Calculated properties

| compound | case | theory | remark | migration energy of the substitutional chlorine–molybdenum vacancy complex along [1-12] [eV] |
|---|---|---|---|---|
| Cl diffusion along the coincidence interface of Mo(110) with Si-terminated 3C-SiC(111) | matched at 6:5 surface cells, rotated by 19.5°, SiC strained by 2.3% and 0.2% | DFT (PBEsol) | the same calculation in r2SCAN missed its lab check; an idealized interface; may depend on the cell's width | 3.15 |